{"formula": "hexagonal BeLaSi", "sg": "P6̄m2", "xc": "DFT-PBE", "total magnetic moment per atom [μB per atom]": 0.2}